{"formula": "thermal ALD of TiSi2 on Si-terminated C54-TiSi2(111) from TiCpCl3, then SiH3CH3", "case": "doses: 10 Pa for 2 s then 100 Pa for 10 s, with 5 s purges", "xc": "a mean-field microkinetic model on r2SCAN+rVV10//rev-vdW-DF2 (worse than guessing on published processes)", "remark": "this model missed its lab check; the model has no sink for the precursor's carbon, so any that stays limits growth; saturation is unsure, as dense layers rebuild the surface; no growth of TiSi2, with solid SiC favoured; that may be false, as this functional puts deposition too far uphill; not yet steady", "net Si growth per cycle (200 °C) [atoms/nm²]": 0.00, "net Ti growth per cycle (200 °C) [atoms/nm²]": 0.00, "net Si growth per cycle (400 °C) [atoms/nm²]": 0.0082, "net Ti growth per cycle (400 °C) [atoms/nm²]": 0.00}
{"formula": "thermal atomic layer deposition of TaSi₂ on the silicon-terminated (101̄2) surface of TaSi₂ from Ta(N(CH₃)₂)5, SiCl₄ and H₂ pulsed in that order", "case": "doses: 10 Pa for 2 s then 100 Pa for 10 s then 100 Pa for 10 s, with 5 s purges", "xc": "a mean-field microkinetic model on RPBE//rev-vdW-DF2 (worse than guessing on published processes)", "remark": "this model missed its lab check; the model has no sink for the precursor's carbon, so any that stays limits growth; saturation is unsure, as dense layers rebuild the surface; no growth of TaSi2; that may be false, as this functional puts deposition too far uphill", "net Si growth per cycle (400 °C) [atoms/nm²]": 0.00, "net Ta growth per cycle (400 °C) [atoms/nm²]": 0.00}
{"formula": "thermal ALD of WSi2 on Si-terminated tetragonal WSi2(112) from WOCl4, then SiCl4, then H2", "case": "doses: 10 Pa for 2 s then 100 Pa for 10 s then 100 Pa for 10 s, with 5 s purges", "xc": "a mean-field microkinetic model on optB88-vdW//rev-vdW-DF2 (worse than guessing on published processes)", "remark": "this model missed its lab check; some by-products' volatility is assumed; saturation is unsure, as dense layers rebuild the surface; etching; that may be false, as this functional puts deposition too far uphill; etching may be this functional's error", "net Si growth per cycle (400 °C) [atoms/nm²]": -1.8, "net W growth per cycle (400 °C) [atoms/nm²]": -0.89}